At the r2SCAN+rVV10 level, AgCuS2 in I-42d shows a ρ of 5.04 g/cm³, a cohesive energy of the solid of 3.44 eV per atom and a N(EF) of 0.73 per eV per atom.
According to GGA-PBE, Be6Si3N8 in P-4m2 has a volume per atom of 10 Å³/atom.
According to r²SCAN, CsMnF3 in R-3m has a total magnetic moment per atom of 0.0 μB per atom.
At the r²SCAN level, Cs2CaSn4 in C2/c shows a total magnetic moment per atom of 0.0 μB per atom.
At the r²SCAN level, TlAgF6 in P-1 shows an energy relative to the most stable decomposition products of 38 meV per atom.
At the r²SCAN level, Y2Rh3Ge in R-3m shows a total magnetic moment per atom of 0.0 μB per atom.
According to r2SCAN+rVV10, Cs2PdPb5 in I4/mcm has a total magnetic moment per atom of 0.0 μB per atom.
At the r²SCAN level, NaMnTe2 in P3121 shows a total magnetic moment per atom of 1.0 μB per atom.
According to r2SCAN+rVV10, BaSrHf2Te6 in Pmc21 has a ρ of 6.89 g/cm³, an energy relative to the most stable decomposition products of 29 meV per atom and a cohesive energy of the solid of 4.65 eV per atom.
According to r2SCAN+U, Cd2V2O7 in C2/m has a ρ of 4.71 g/cm³ and an energy relative to the most stable decomposition products of -41 meV per atom.
According to an independent-particle absorption spectrum (r2SCAN+rVV10, shifted to HSE06's gap), Cs2InAsCl6 in Fm-3m (gap: HSE06, wavelength: 589, thickness: 500) has a theoretical absorption onset offset E_onset − Eg of 0.04 eV and a spread in the absorption edge across light polarizations of 0.00 eV.
According to r²SCAN, NaTl2RhF6 in Fm-3m has a heat of formation of -2.2 eV per atom.